Simulation summary

According to TASK, the hydrogen-decorated oxygen vacancy close to the a-Al2O3/bixbyite-In2O3(001) interface (4.7 Å into the bixbyite In2O3 from interface 1) (remark: one site in one model; the passivant doesn't stay bonded at the defect; its depth differs with its charge; the same calculation in HSE06 missed its lab check) has a transition level above valence band of bixbyite In2O3 (+3/+1) of 1.29 eV.